Simulation summary

[DFT (PBEsol)] TaNb2C3 (P-3m1, #164): E_form = -0.65 eV atom⁻¹
[r2SCAN+rVV10] AlYScN3 (P3m1, #156): E_form = -1.80 eV atom⁻¹
[DFT (PBEsol)] NbHf3C4 (Pm-3m, #221): E_form = -0.94 eV atom⁻¹
[DFT-LDA] L12 Pt3Lu (Pm-3m, #221): E_form = -1.05 eV atom⁻¹